Computed values

crystal	symmetry	theory	net magnetic moment [μB/atom]
ZnFeO3	P-1	r²SCAN+U	0.0
La6Mg3N	R-3m	r²SCAN	0.2